DFT results

gaseous Ru(Me-amd)(CO), name: carbonyl(N,N'-dimethylacetamidinato)ruthenium by ωB97M-V without VV10//ωB97X-D3(BJ) (remark: not checked against measurements) -> mean static electronic polarisability 18.1 Å³
bare Ru(0001) slab, trichloro(cyclopentadienyl)hafnium adsorbed on a full inhibitor layer of butanethiol (bound by BuSH → C4H9S* + ½ H2; 5.7 per nm²), less one molecule per cell,, supercell area 1.57 nm², p_gas = 10 Pa by transition-state theory on r2SCAN+rVV10 (remark: not checked against measurements; with estimated vibrations) -> lg θeq for molecular adsorption at 250 °C, with no reactions considered -9.1
hydroxylated α-Al₂O₃(0001) surface with 15.3 bridging OH groups per nm², band of the O-H stretch of hydrogen-bonded OH bonded to two Al (2 modes per cell) at the reacting site before the step O-H* + HfCl4 → O-HfCl3* + HCl, A_cell = 1.4 nm² by PBEsol (remark: not checked against measurements; rough, from few k-points) -> sum of the two in-plane components of the infrared intensity per cell 1400 km/mol
CHCHCHCC(ads) → CHCHCH(ads) + C2(ads) on δ-Ni₂Si(100) with Ni termination, axes b < a < c by RPBE//rev-vdW-DF2 (remark: not checked against measurements) -> ΔE of reaction with adsorbates at infinite separation 0.22 eV
pentaniobium trisilicide (Nb₅Si₃) (I4/mcm), cell and coordinates from the r²SCAN meta-GGA by r2SCAN -> ρ₀λ product along a (constant mean free path approximation) 18.4 ×10⁻¹⁶ Ω m², c-axis ρ₀λ figure of merit in the constant-mean-free-path approximation 16.6 ×10⁻¹⁶ Ω m², ρ×λ figure of merit (constant mean free path, from the isotropic average of the conductivity tensor) 17.8 ×10⁻¹⁶ Ω m²
adsorbed Al(CH₃)₂ on Al-terminated θ-CuAl₂(001) by RPBE//rev-vdW-DF2 (remark: the same calculation in rev-vdW-DF2 missed its lab check) -> formation energy with Al(s), CH₄(g) and H₂(g) as reference states 1.39 eV
OH-terminated SiO₂(101) (α-cristobalite, single silanols, 4.9 OH nm⁻²), etch step (*O)3TiF + HF(g) → (*O)2TiF2···*OH (HF adding across the Ti-O back bond; Ti in place of the reacting Si atom), 1.63 nm² slab model by transition-state theory on HSE06-D3(BJ)//r2SCAN+rVV10 with a CCSD(T) cluster correction (remark: r2SCAN+rVV10 missed its lab check on barriers) -> log10 reaction rate (s⁻¹ per free site, from gas, 1 Torr, 25 °C) 2.1, log10 reaction rate (s⁻¹ per free site, from gas, 1 Torr, 250 °C) 2.3, log10 reaction rate (s⁻¹ per free site, from gas, 1 Torr, 600 °C) 2.4, decadic logarithm of the barrier-crossing rate constant in s⁻¹ from the adsorbed state at 25 °C 6.6, decadic logarithm of the barrier-crossing rate constant in s⁻¹ from the adsorbed state at 250 °C 9.3, decadic logarithm of the barrier-crossing rate constant in s⁻¹ from the adsorbed state at 600 °C 10.8
NSi₂H₆⁻ + SiH₃ fragmentation channel in DEA to gaseous SiH₃(NSi₂H₆) by CCSD(T)//ωB97X-D3(BJ) (remark: not checked against measurements) -> thermochemical threshold Eth(0 K) 1.66 eV
4H-SiC (P63mc), B on Si's site next to interstitial C, 4H polytype, charge 0, Cs symmetry, local vibrational mode: the 5th highest of 5, mostly of atoms other than the defect's C and B, in a phonon gap by r2SCAN (remark: its lab check passed, but had no case like this) -> Δω_harm (¹²C→¹³C, one C at 1.52 Å from defect C) -18.9 1/cm
a-InGaZnO₄, Ga atom (bonded to 4 O at 1.83 to 1.89 Å), defect-free, melt-quenched sample 3 by r2SCAN with semicore states (remark: such values missed their lab check; a learned potential made the glass) -> gallium-71 quadrupolar coupling C_Q 20.1 MHz
Au2/Ir(111), no reaction with the surface by RPBE (remark: the same calculation in r2SCAN+rVV10 missed its lab check) -> energy of the heaped or upright form less the flat-lying form 0.90 eV
P63mc phase of ZnO incorporating 1.2×10²¹ Ge atoms per cm³ in place of 2.78% of its Zn atoms, periodic dopants in the neutral charge state, lattice vectors of the r2SCAN-relaxed undoped host by r2SCAN (remark: the same calculation in HSE06 missed its lab check) -> SOC-induced change in the optical effective mass (undoped host, rigid-band approximation, same electron concentration) 0.0 %